DFT results

gaseous MoMe(CO)3, name: tricarbonyl(methyl)molybdenum
functional: ωB97M-V//ωB97X-D3(BJ)
C 2p component of the MO hosting the attached electron after geometry relaxation of the anion: 37 %
Mo 4d component of the MO hosting the attached electron after geometry relaxation of the anion: 28 %
O 2p component of the MO hosting the attached electron after geometry relaxation of the anion: 22 %
Mo 5s component of the MO hosting the attached electron after geometry relaxation of the anion: 8 %
rms radius of the anion orbital holding the extra electron after geometry relaxation: 2.2 Å

gaseous AgCl(CO), name: carbonylchlorosilver
functional: ωB97M-V//ωB97X-D3(BJ)
C 2p component of the MO hosting the attached electron after geometry relaxation of the anion: 55 %
O 2p component of the MO hosting the attached electron after geometry relaxation of the anion: 22 %
Ag 5s component of the MO hosting the attached electron after geometry relaxation of the anion: 12 %
excess-electron orbital weight outside the occupied free-atom shells (relaxed anion): 6 %
rms radius of the anion orbital holding the extra electron after geometry relaxation: 1.9 Å

gaseous Ru(EtCp)Me(CO)2, name: dicarbonyl(ethylcyclopentadienyl)(methyl)ruthenium
functional: ωB97M-V//ωB97X-D3(BJ)
C 2p component of the MO hosting the attached electron after geometry relaxation of the anion: 45 %
Ru 4d component of the MO hosting the attached electron after geometry relaxation of the anion: 26 %
O 2p component of the MO hosting the attached electron after geometry relaxation of the anion: 15 %
C 2s component of the MO hosting the attached electron after geometry relaxation of the anion: 9 %
excess-electron orbital weight outside the occupied free-atom shells (relaxed anion): 5 %
rms radius of the anion orbital holding the extra electron after geometry relaxation: 2.2 Å

gaseous Pt(CO)2(SMe2), name: dicarbonyl(dimethyl sulfide)platinum
functional: ωB97M-V//ωB97X-D3(BJ)
C 2p component of the MO hosting the attached electron after geometry relaxation of the anion: 54 %
O 2p component of the MO hosting the attached electron after geometry relaxation of the anion: 18 %
excess-electron orbital weight outside the occupied free-atom shells (relaxed anion): 20 %
rms radius of the anion orbital holding the extra electron after geometry relaxation: 2.6 Å